Simulation summary

Formula	System	Method	DOS near E_F (about ±0.4 eV) [states/eV per atom]
B1 SiC	Al-on-Si substitution, x_Al = 3.7%	GFN1-xTB (tight binding)	0.102